Calculated properties

## V4Ca3NaO12 [R-3]
PBE+U results
E_form: -2.8 eV atom⁻¹

## Sr3LaSi8 [R32]
PBE results
E_form: -0.4 eV atom⁻¹